Simulation summary

Q: What does PBE+U give for Li₃InMn₂O₆ (C2/m, no. 12)?
A: The enthalpy of formation is -2.10 eV per atom.

Task: estimate the SevenNet-l3i5 (machine-learned potential) result for Pt₄CuAl₁₀ (I4/mmm, no. 139).
Answer: enthalpy of formation -0.78 eV per atom

Q: What does r²SCAN give for LaLu₂AlO₆ (Pmn2₁, no. 31)?
A: The enthalpy of formation is -3.50 eV per atom.

Task: estimate the GGA-PBE result for Mo₃Mn₃IrPd (Pm, no. 6).
Answer: enthalpy of formation 0.04 eV per atom

Q: What does LDA give for InAl₄GaN₆ (P3m1, no. 156)?
A: The enthalpy of formation is -1.27 eV per atom.

Task: estimate the GGA-PBEsol result for Si2CO6 (C2).
Answer: enthalpy of formation -2.21 eV per atom

Q: What does TPSS give for Cd₂SeTe (R3̄m, no. 166) (remark: doubtful: it includes the strain energy of another functional's geometry)?
A: The enthalpy of formation is -0.38 eV per atom.

Task: estimate the LDA result for alpha-LiFePO₄ (remark: doubtful: it includes the strain energy of another functional's geometry).
Answer: enthalpy of formation -2.19 eV per atom
Experimentally, it has a formation enthalpy of -2.393 eV/atom (triphylite, 298 K).

Task: estimate the vdW-DF-cx result for PdCoSi₄ (R3̄m, no. 166) (remark: doubtful: it includes the strain energy of another functional's geometry).
Answer: enthalpy of formation -0.36 eV per atom

Q: What does r²SCAN give for In2Ga2Sb3As (R3m)?
A: The enthalpy of formation is -0.26 eV per atom.

Q: What does GGA-PBEsol give for TaMoC₂ (R3̄m, no. 166)?
A: The enthalpy of formation is -0.29 eV per atom.

Q: What does GGA-PBE give for Sn₄SiGeAs₈ (Pm, no. 6)?
A: The enthalpy of formation is 0.15 eV per atom.

Task: estimate the RPBE result for InGa2Sb3 (P3m1).
Answer: enthalpy of formation -0.16 eV per atom

Q: What does SevenNet-l3i5 (machine-learned potential) give for Fe₂AsBr (P6̄m2, no. 187)?
A: The enthalpy of formation is 0.01 eV per atom.

Q: What does GGA-PBE give for SmMn₂Pd₉ (R3̄m, no. 166)?
A: The enthalpy of formation is -0.24 eV per atom.

Task: estimate the PBEsol+D3(BJ) result for Al₂SbP (Ima2, no. 46) (remark: doubtful: it includes the strain energy of another functional's geometry).
Answer: enthalpy of formation -0.20 eV per atom

Q: What does PBE+D3(BJ) give for In₃Ag₅O₄ (C2/m, no. 12) (remark: doubtful: it includes the strain energy of another functional's geometry)?
A: The enthalpy of formation is -0.16 eV per atom.

Q: What does GGA-PBE give for CrFeNi₂ (Pmmm, no. 47)?
A: The enthalpy of formation is 0.01 eV per atom.

Q: What does MACE-MPA-0 (machine-learned potential) give for SnGeSe2 (Pmn21) (remark: doubtful: it includes the strain energy of another functional's geometry)?
A: The enthalpy of formation is -0.33 eV per atom.

Q: What does GGA-PBE give for SmFe₆S₈ (R3̄, no. 148)?
A: The enthalpy of formation is -0.90 eV per atom.

Q: What does WC give for GaBNP (Pmn2₁, no. 31) (remark: doubtful: it includes the strain energy of another functional's geometry)?
A: The enthalpy of formation is -0.47 eV per atom.

Q: What does GGA-PBE give for ZrTi₂VSi₄ (Pmmm, no. 47) (remark: doubtful: it includes the strain energy of another functional's geometry)?
A: The enthalpy of formation is -0.44 eV per atom.

Q: What does LDA give for PtCuSn₂ (P3̄m1, no. 164) (remark: doubtful: it includes the strain energy of another functional's geometry)?
A: The enthalpy of formation is -0.35 eV per atom.

Q: What does MACE-MPA-0 (machine-learned potential) give for TiTaSe₂Te₂ (Pm, no. 6)?
A: The enthalpy of formation is -0.78 eV per atom.

Task: estimate the GGA-PBE result for MgCdZn₄O₆ (Cm, no. 8).
Answer: enthalpy of formation -1.56 eV per atom

Q: What does optB88-vdW give for AuBi₃ (P4/mmm, no. 123) (remark: doubtful: it includes the strain energy of another functional's geometry)?
A: The enthalpy of formation is 0.14 eV per atom.

Task: estimate the GGA-PBE result for fluorite-type Al2Cu (Fm-3m).
Answer: enthalpy of formation -0.12 eV per atom
When Al2Cu (I4/mcm) is measured, the formation enthalpy is -9.75 kcal/mol (298 K).

Task: estimate the PET-OMat-S (machine-learned potential) result for SnWTe8 (P422).
Answer: enthalpy of formation 0.05 eV per atom

Task: estimate the PET-OMat-S (machine-learned potential) result for WN (P6₃mc, no. 186).
Answer: enthalpy of formation -0.28 eV per atom
When WN (phase not stated) is measured, the formation enthalpy is -24 kJ/mol.

Q: What does r²SCAN give for C14 SrMg₂?
A: The enthalpy of formation is -0.11 eV per atom.
Experimentally, it has a formation enthalpy of -21.3 kJ/mol (MgZn2 type (C14), 298 K).

Q: What does r²SCAN give for Al₂InGaO₆ (R3, no. 146) (remark: doubtful: it includes the strain energy of another functional's geometry)?
A: The enthalpy of formation is -2.62 eV per atom.

Q: What does vdW-DF-cx give for ZnGeO₂ (P4/nmm, no. 129) (remark: doubtful: it includes the strain energy of another functional's geometry)?
A: The enthalpy of formation is -1.13 eV per atom.